Computed values

[phonons alone in r²SCAN, at 300 K] LaIrAs (space group I41md): mean free path of electrons at 300 K in r2SCAN = 2.1 nm
[HSE] BeSiSb2 (space group No. 122): computed band gap = 0.9 eV
[Boltzmann equation in r²SCAN] Zn2SiSe4 (space group No. 121): share of the lattice thermal conductivity that is tunnelling between modes at 300 K by the Boltzmann equation in r2SCAN = 1.00 %, ratio of the best direction's lattice thermal conductivity to the worst's at 300 K by the Boltzmann equation in r2SCAN = 1.53, lattice thermal conductivity in its worst direction at 300 K by the Boltzmann equation in r2SCAN = 6.40 W/(m K), mean width of the phonons, as a share of their frequency, at 300 K by the Boltzmann equation in r2SCAN = 1.04 %, mean lattice thermal conductivity in r2SCAN at 300 K = 7.54 W/(m K)
[HSE] TiO5S (space group No. 62): computed least direct gap = 3.77 eV, density = 2.78 g/cm³, energy above competing phases = -44 meV/atom [experiment: TiO5S (phase not stated): density = 2.96 g/cm³]
[Boltzmann equation in r²SCAN] TaBiCaO5 (space group No. 61): share of the lattice thermal conductivity that is tunnelling between modes at 300 K by the Boltzmann equation in r2SCAN = 49.66 %, mean width of the phonons, as a share of their frequency, at 300 K by the Boltzmann equation in r2SCAN = 4.63 %
[strained cells' levels (r²SCAN, without spin-orbit coupling)] Ca2Sr2Sb2O (space group No. 139): holes' deformation potential = 3.1 eV
[linear response in r²SCAN] La4Sn2I3 (space group P-3m1): electron-phonon coupling λ in r2SCAN = 0.28
[r²SCAN+U] LuWO4 (space group P2/c): largest atomic moment = 0.40 μB, magnetisation = 0.00 T, lead of parallel spins over the best other order = -2 meV per magnetic atom
[r²SCAN] GaPdPr (space group No. 62): volume = 21 Å³ per atom
[r²SCAN+rVV10] Al2CS (space group I-42d), (112) surface: surface energy = 1.7 J/m²
[r²SCAN] TaScC (space group No. 164): formation energy = -0.6 eV per atom
[r²SCAN] ScAgSe2(10-13) surface (space group No. 164) (remark: perhaps lowered by a distortion): surface energy = 0.5 J/m²
[phonons at Γ and the response to a field (r²SCAN+U)] Cu2Zn3(AsO4)4 (space group P1): static permittivity, as AMSET was given it = 9.7, polar phonon's effective energy = 40 meV
[AMSET without the carriers' screening of phonons (r²SCAN's bands fitted to HSE06's, with spin-orbit coupling)] ZnYCsTe3 (space group No. 63): share of polar phonons in the pure crystal's scattering of electrons at 600 K = 99 %, ratio of the best axis's peak power factor with electrons at 600 K by AMSET to the worst axis's at that doping = 346.5, peak power factor with electrons at 600 K by AMSET along the best axis = 14.9 μW/(cm K²), conductivity with 10¹⁹ electrons per cm³ at 600 K by AMSET = 14 S/cm, mobility with 10¹⁹ electrons per cm³ at 600 K by AMSET = 9 cm²/(V s)
[r²SCAN+D4, with independent particles] SbTe2 (space group No. 164): film's extinction coefficient k at 365 nm = 4.09, film's refractive index n at 365 nm = 2.23
[r²SCAN+DMFT at 600 K with a fixed double counting, paramagnetic, with an assumed rate for phonons] GdRuSb2 (space group P4/nmm) (remark: with mostly assumed scattering): resistivity at 600 K by DMFT = 38 μΩ cm, Seebeck coefficient at 600 K by DMFT = 3.5 μV/K
[Boltzmann equation in r²SCAN] Mg3N2 (space group No. 206): share of the lattice thermal conductivity that is tunnelling between modes at 300 K by the Boltzmann equation in r2SCAN = 7.22 %, ratio of the best direction's lattice thermal conductivity to the worst's at 300 K by the Boltzmann equation in r2SCAN = 1.00, lattice thermal conductivity in its worst direction at 300 K by the Boltzmann equation in r2SCAN = 14.47 W/(m K), mean width of the phonons, as a share of their frequency, at 300 K by the Boltzmann equation in r2SCAN = 1.07 %, mean lattice thermal conductivity in r2SCAN at 300 K = 14.5 W/(m K)
[r²SCAN, from the Fermi surface] Ni4MgSc3 (space group No. 166): mean plasma frequency = 5.47 eV
[r²SCANh] Al2Sr3As4 (space group No. 15): volume = 27 Å³ per atom
[r²SCAN] Fe13Ge2 (space group C2/m), (310) surface: surface energy = 2.3 J/m²
[HSE] Ga2CuAgTe2Se2 (space group No. 5): computed band gap = 1.2 eV
[r²SCAN, from the optical spectrum] NbTi5C3 (space group No. 12), wavelength: 633, thickness: 10: plasma energy of the free electrons = 2.03 eV
[strained cells' levels (r²SCAN, without spin-orbit coupling)] SrCaSn (space group Pnma): electrons' deformation potential = 2.5 eV
[r²SCAN's bands fitted to HSE06's (with spin-orbit coupling)] NaP2 (space group C2/m): band gap of the bands used, in HSE06 with spin-orbit coupling = 1.41 eV
[phonons at Γ and the response to a field (r²SCAN+rVV10)] AlInCdTe4 (space group No. 82): static permittivity, as AMSET was given it = 10.7, polar phonon's effective energy = 21 meV
[r²SCAN] WTi3 (space group No. 11): shear modulus = 47 GPa, Young's modulus = 127 GPa
[r²SCANh] Pb4SnTe5 (space group R-3m): volume = 34 Å³ per atom
[r²SCAN] BeGeN2(120) surface (space group No. 33): ionization potential = 5.5 eV
[r²SCAN+U] Co3(P2O7)2 (space group P21/c): net magnetic moment = 0.0 μB per atom
[r²SCAN+U] Sr2NiMoO6 (space group I4/m) (remark: without scattering by spins): lattice thermal conductivity along a at 300 K by the Boltzmann equation in r2SCAN+U = 2.43 W/(m K), lattice thermal conductivity along b at 300 K by the Boltzmann equation in r2SCAN+U = 2.43 W/(m K), lattice thermal conductivity along c at 300 K by the Boltzmann equation in r2SCAN+U = 2.82 W/(m K), lattice thermal conductivity in its best direction at 300 K by the Boltzmann equation in r2SCAN+U = 2.82 W/(m K), mean lattice thermal conductivity with one isotope of each element at 300 K by the Boltzmann equation in r2SCAN+U = 2.57 W/(m K)
[r²SCAN] BeZnO2(100) surface (space group No. 33): ionization potential = 6.4 eV
[r²SCAN] GaAl2P3 (space group Cc): net magnetic moment = 0.0 μB per atom